Simulation summary

r2SCAN+rVV10 gives the band of the Ge-O stretch of OH bonded to Ge (2 modes per cell) at the reacting site after the step O-H* + MoO2Cl2 → O-MoO2Cl* + HCl on OH/H-terminated Ge(100)-(2×1) (one of each per dimer, all OH on the same side of the dimer row) (1.3 nm² cell) (remark: the product may have lower forms) a harmonic wavenumber of the lowest mode in the band of 624 1/cm, an upper end of the band's harmonic frequency range of 650 1/cm, a harmonic frequency ω seen with the IR field perpendicular to the surface plane of 639 1/cm and a harmonic frequency ω as probed by a surface-parallel IR field of 633 1/cm. r2SCAN+rVV10 predicts that the band of the rock of CH3 bonded to Si (mixed with the antisymmetric Si-C stretch of CH3 bonded to Si; motion of the slab's own bonds; the 3rd highest in wavenumber of 3 such; 2 modes per cell) at the reacting site after the step N-H* + SiMe3(NMe2) → N-SiMe3* + HNMe2 on β-Si3N4(10-10) with NH2 and NH coverages of 4.5 and 4.5 nm⁻² (1.3 nm² cell) (remark: such values missed their lab check in r2SCAN+rVV10; the product may have lower forms; less sure, as it couples to atoms that were held) has a harmonic wavenumber of the lowest mode in the band of 661 1/cm and an upper end of the band's harmonic frequency range of 677 1/cm. r2SCAN+rVV10 gives the band of the Si-H stretch of SiH bonded to three Si (5 modes per cell) at the reacting site before the step Si-H* + Ir(acac)3 → Si-Ir(acac)2* + Hacac on Si(100)-(2×1), with one H on each dimer atom (1.2 nm² cell) a harmonic wavenumber of the lowest mode in the band of 2151 1/cm, an upper end of the band's harmonic frequency range of 2162 1/cm, a harmonic frequency ω seen with the IR field perpendicular to the surface plane of 2162 1/cm and a harmonic frequency ω as probed by a surface-parallel IR field of 2153 1/cm. r2SCAN+rVV10 predicts that the band of the Zn-O stretch of OH bonded to Zn (4 modes per cell) on hydroxylated wurtzite ZnO(10-10), with 3.0 terminal OH, 3.0 bridging OH and 3.0 H2O per nm² (1.3 nm² cell) (remark: such values missed their lab check in r2SCAN+rVV10) has a harmonic wavenumber of the lowest mode in the band of 472 1/cm and an upper end of the band's harmonic frequency range of 482 1/cm. r2SCAN+rVV10 gives the band of the antisymmetric Hf-O stretch of OH bonded to two Hf (4 modes per cell) on aminated monoclinic HfO2(001) covered with bridging NH2 (3.8 per nm²) and bridging OH (3.8 per nm²) (1.1 nm² cell) (remark: such values missed their lab check in r2SCAN+rVV10; less sure, as it couples to atoms that were held) a harmonic wavenumber of the lowest mode in the band of 523 1/cm and an upper end of the band's harmonic frequency range of 540 1/cm. r2SCAN+rVV10 predicts that the band of the Hf-O stretch of OH bonded to Hf (mixed with the bend of OH bonded to Hf; 2 modes per cell) at the reacting site after the step Hf-O-H* + Zr(NMe2)4 → Hf-O-Zr(NMe2)3* + HNMe2 (earlier: HfCl4 binds at O-H and loses Cl as HCl, then H2O replaces the grafted group's Cl with OH, releasing HCl (three times)) on alpha-cristobalite SiO2 (101) surface carrying 4.9 × 10¹⁴ single silanols/cm² (1.6 nm² cell) (remark: such values missed their lab check in r2SCAN+rVV10; the product may have lower forms; less sure, as it couples to atoms that were held) has a harmonic wavenumber of the lowest mode in the band of 581 1/cm and an upper end of the band's harmonic frequency range of 616 1/cm. r2SCAN+rVV10 predicts that the band of the symmetric N-C stretch of CH3 bonded to N (mixed with the rock of CH3 bonded to N; 3 modes per cell) at the reacting site after the step O-H* + Hf(NMe2)4 → O-Hf(NMe2)3* + HNMe2 on OH/H-terminated AlN(10-10) (one OH on each surface Al, one H on each surface N) (0.9 nm² cell) (remark: noisy force constants; the product may have lower forms) has a harmonic wavenumber of the lowest mode in the band of 961 1/cm, an upper end of the band's harmonic frequency range of 994 1/cm, a harmonic frequency ω seen with the IR field perpendicular to the surface plane of 986 1/cm and a harmonic frequency ω as probed by a surface-parallel IR field of 968 1/cm. r2SCAN+rVV10 predicts that the band of the antisymmetric C-H stretch of CH3 bonded to N (the highest in wavenumber of 3 such; 2 modes per cell) at the reacting site after the step Ta(NMe2)5 → Ta(NMe2)4* + NMe2* on pristine Ru(0001) slab (1.0 nm² cell) (remark: such values missed their lab check in r2SCAN+rVV10; the product may have lower forms) has a harmonic wavenumber of the lowest mode in the band of 3101 1/cm and an upper end of the band's harmonic frequency range of 3115 1/cm.